Computed values

| compound | case | functional | remark | result |
|---|---|---|---|---|
| heavily antimony-doped 4H-SiC (P6_3mc) with 1.56% silicon-site substitution (7.6×10²⁰ cm⁻³) | ordered neutral h-site dopants, 4 C neighbors, undoped-host lattice (r2SCAN), site sym. 3m, w/o SOC | LAK on r²SCAN geometries | not checked against measurements; another form is close in energy, and other methods may prefer it | EV(doped) − EV(undoped) with the host cores aligned -0.028 eV; Bloch character retained by the valence band edge 99 %; Sb share of the VB edge 0.5 %; CBM shift upon doping, with host-core alignment -0.074 eV; spectral weight retained by the conduction band edge 96 %; atom-projected weight of Sb at the conduction band edge EC 6.5 % |
| germanium-doped β-Ga2O3 (C2/m) at a doping level of 9.5×10²⁰ cm⁻³ (2.5% of the gallium sites) | neutral dopant in a periodic supercell, site coordinated by 4 O, undoped r2SCAN lattice parameters, Cs site symmetry, without SOC | HSE06 on r²SCAN geometries | not checked against measurements; another form is close in energy, and other methods may prefer it | EV(doped) − EV(undoped) with the host cores aligned -0.031 eV; Bloch character retained by the valence band edge 97 %; Ge share of the VB edge 0.0 %; CBM shift upon doping, with host-core alignment -0.199 eV; spectral weight retained by the conduction band edge 99 %; atom-projected weight of Ge at the conduction band edge EC 2.4 % |
| hexagonal SiC (4H, P6₃mc) with 1.3×10²¹ Ga atoms/cm³ occupying 2.78% of the Si positions | ordered neutral h-site dopants, 4 C neighbors, undoped-host lattice (r2SCAN), site sym. 3m, w/o SOC | r²SCAN | not checked against measurements; another form is close in energy, and other methods may prefer it | EV(doped) − EV(undoped) with the host cores aligned 0.157 eV; Bloch character retained by the valence band edge 80 %; Ga share of the VB edge 5.7 %; CBM shift upon doping, with host-core alignment 0.096 eV; spectral weight retained by the conduction band edge 98 %; atom-projected weight of Ga at the conduction band edge EC 0.9 % |
| 4H-SiC (P63mc) with Bi on 1.56% of the Si sites (7.6×10²⁰ cm⁻³) | periodic array of neutral dopants, site beside 4 C (quasi-cubic), at the undoped r2SCAN lattice, site symmetry 3m, no spin-orbit coupling | TASK on r²SCAN geometries | not checked against measurements; another form is close in energy, and other methods may prefer it | EV(doped) − EV(undoped) with the host cores aligned -0.010 eV; Bloch character retained by the valence band edge 97 %; Bi share of the VB edge 0.9 %; CBM shift upon doping, with host-core alignment -0.015 eV; spectral weight retained by the conduction band edge 85 %; atom-projected weight of Bi at the conduction band edge EC 2.7 % |
| Ia-3 phase of In2O3 with hydrogen incorporated at 2.08% of its oxygen sites (9.5×10²⁰ dopants per cm³) | without spin-orbit coupling, periodic arrangement of neutral dopant atoms, undoped bulk r2SCAN cell dimensions | TASK on r²SCAN geometries | not checked against measurements | EV(doped) − EV(undoped) with the host cores aligned -0.026 eV; Bloch character retained by the valence band edge 96 %; H share of the VB edge 0.0 %; CBM shift upon doping, with host-core alignment 0.127 eV; spectral weight retained by the conduction band edge 95 %; atom-projected weight of H at the conduction band edge EC 2.0 % |
| In-site-doped InAs (F-43m) with 5.6×10²⁰ C atoms per cm³ (3.12% of that sublattice) | neutral dopants in a periodic supercell, lattice constants fixed at the undoped r2SCAN+rVV10 values, without SOC | TASK on r²SCAN geometries | not checked against measurements; its carriers are neither clearly free nor bound | EV(doped) − EV(undoped) with the host cores aligned -0.024 eV; Bloch character retained by the valence band edge 94 %; C share of the VB edge 0.3 % |
| InGaZnO4 (R3m) containing 3.1×10²¹ cm⁻³ of Mg_Zn defects (25% of Zn sites) | Ga and Zn on separate crystal planes, periodically arranged neutral dopants, cell fixed to the undoped r2SCAN one, spin-orbit interaction omitted | LAK on r²SCAN geometries | not checked against measurements | EV(doped) − EV(undoped) with the host cores aligned -0.178 eV; Bloch character retained by the valence band edge 84 %; Mg share of the VB edge 0.4 %; CBM shift upon doping, with host-core alignment 0.079 eV; spectral weight retained by the conduction band edge 99 %; atom-projected weight of Mg at the conduction band edge EC 0.9 % |
| 3C-SiC (F-43m) with Sb on 0.926% of the C sites (4.5×10²⁰ cm⁻³) | periodic array of neutral dopants, at the undoped r2SCAN lattice, no spin-orbit coupling | r²SCAN | not checked against measurements | EV(doped) − EV(undoped) with the host cores aligned 0.148 eV; Bloch character retained by the valence band edge 55 %; Sb share of the VB edge 17 %; CBM shift upon doping, with host-core alignment -0.046 eV; spectral weight retained by the conduction band edge 98 %; atom-projected weight of Sb at the conduction band edge EC 1.7 % |
| heavily boron-doped 3C-SiC (F-43m, doping concentration 1.8×10²¹ cm⁻³, 3.7% Si-site substitution) | without spin-orbit coupling, periodic arrangement of neutral dopant atoms, undoped bulk r2SCAN cell dimensions | HSE06 on r²SCAN geometries | not checked against measurements | EV(doped) − EV(undoped) with the host cores aligned 0.245 eV; Bloch character retained by the valence band edge 95 %; B share of the VB edge 2.1 %; CBM shift upon doping, with host-core alignment 0.153 eV; spectral weight retained by the conduction band edge 99 %; atom-projected weight of B at the conduction band edge EC 0.6 % |
| Si (Fd-3m) with Al on 3.12% of the Si sites (1.5×10²¹ cm⁻³) | periodic array of neutral dopants, at the undoped r2SCAN lattice, no spin-orbit coupling | TASK on r²SCAN geometries | not checked against measurements | EV(doped) − EV(undoped) with the host cores aligned 0.216 eV; Bloch character retained by the valence band edge 93 %; Al share of the VB edge 4.6 %; CBM shift upon doping, with host-core alignment 0.110 eV; spectral weight retained by the conduction band edge 98 %; atom-projected weight of Al at the conduction band edge EC 1.9 % |
| SnO2:Hf (P42/mnm, 4.17% of the Sn sublattice, [Hf] = 1.1×10²¹ cm⁻³) | without spin-orbit coupling, periodic arrangement of neutral dopant atoms, undoped bulk r2SCAN cell dimensions | LAK on r²SCAN geometries | not checked against measurements | EV(doped) − EV(undoped) with the host cores aligned 0.001 eV; Bloch character retained by the valence band edge 100 %; Hf share of the VB edge 0.0 %; CBM shift upon doping, with host-core alignment 0.150 eV; spectral weight retained by the conduction band edge 96 %; atom-projected weight of Hf at the conduction band edge EC 0.8 % |